First-principles data

compound & system & theory & remark & energy of the segregated solute minus that of the solute on a substitutional site in bulk RhAl [eV] \\
\hline
Al substituting for Rh at the Σ5 (310)[001] symmetric tilt grain boundary in CsCl-type RhAl & substituting on the most open Rh site, one antisite atom per 0.84 nm² & r2SCAN & not checked against measurements & -1.38 \\